Within DFT (PBEsol), ZrTaC2 in P4/nmm (2 + 2 superlattice) is found to have a DOS within ~0.4 eV of E_F of 0.263 states/eV per atom.